Computed values

With PBEsol+U, we obtain for CoCrLa2O6 [R-3] (remark: doubtful: it includes the strain energy of another functional's geometry) an enthalpy of mixing ΔH_mix from the R-3c end members LaCoO3 and LaCrO3 of 21.31 meV per atom.